Computed values

Q: What does r²SCAN+rVV10 give for a full inhibitor layer of pyridine (bound by pyridine → C5H4N* + H*) on bare TiSi<sub>2</sub>(001) in the C54 phase (surface cell area 1.57 nm², 3.8 molecules nm⁻²) (remark: the slab has a lower form)?
A: The mean carbon-silicon bond length to the surface is 1.90 Å, the mean nitrogen-titanium bond length to the surface is 2.18 Å, the average Bader partial charge of the largest surface-bound fragment of a molecule is -0.96 e and the dipole moment change per cell with respect to the uninhibited surface (positive end outward = positive) is 1.19 e Å.